Simulation summary

Formula, Symmetry, Case, Theory, Oxygen-17 hyperfine interaction tensor eigenvalue closest to zero [MHz], ¹⁷O HFC principal value A_ii (second largest in magnitude) [MHz], Largest-magnitude principal value of the ¹⁷O hyperfine tensor [MHz], Core correction A_1c to the ¹⁷O Fermi-contact hyperfine coupling [MHz]
alpha-quartz SiO2, P3221, "Al on Si's site next to interstitial F, charge -1, spin 1/2, about C1 symmetry, nucleus: O with 1 Si at 1.70 Å and 1 Al at 1.83 Å, with the most spin", HSE06 hybrid DFT, 75.6, 76.4, -278, 99.6